Simulation summary

Formula & Symmetry & System & Method & Remark & Result \\
\hline
anatase (titania) & - & Ti-site Co (CoTi), charge +1, spin 1, about Cs symmetry, nucleus: Ti with 6 O at 1.93 to 1.97 Å, 3.72 Å from the atom with the most spin & HSE06 & a lower, rearranged state exists & net spin on the atom (in its Voronoi cell) 0.003 electrons; net p spin on the atom (in its PAW sphere) 0.001 electrons; net d spin on the atom (in its PAW sphere) 0.002 electrons \\
antipolar Pbca phase of ZrO₂ with 3.12% of anion sites occupied by N and 1.56% of O sites left vacant for charge compensation & - & in its most stable orientation for a coherent match to the (111) plane of the polar polymorph under 0% biaxial strain, Zr₃₂O₆₁N₂ supercell & LDA & not checked against measurements & shortest edge of the pseudocubic cell 4.998 Å; middle edge of the pseudocubic cell 5.059 Å; longest edge of the pseudocubic cell 5.206 Å \\
C dangling bond on a C adatom above a second-layer C, back-bonded to three Si, near the interface of nitrided SiO₂ with the polar (0001) and (000-1) faces of 4H-SiC & - & 0.5 Å into the amorphous SiO2 from interface 1, the Si face, (0001), of 4H-SiC against nitrided SiO2, total charge 0, reaction: C-H → bare C + H in a nearby bond & r²SCAN + transition-state theory with a kT/h prefactor & one path at one site in one model; more than one step, with one saddle converged; a lower spin state wasn't relaxed; the same calculation in HSE06 missed its lab check & log10 of the zero-point-corrected forward rate per second (at 125 °C) -48.8; log10 of the zero-point-corrected forward rate per second (at 400 °C) -23.4 \\
silicon carbodiimide nitride (Si₂CN₄) & Aea2 & C-site Pt (PtC) & r2SCAN & - & Bader charge of the Pt atom (defect charge 0) 0.86 e; Bader charge of the Pt atom (defect charge -1) 0.59 e; Bader charge of the Pt atom (defect charge -2) 0.39 e; Bader charge of the Pt atom (defect charge -3) 0.13 e; Bader charge of the Pt atom (defect charge -4) 0.21 e \\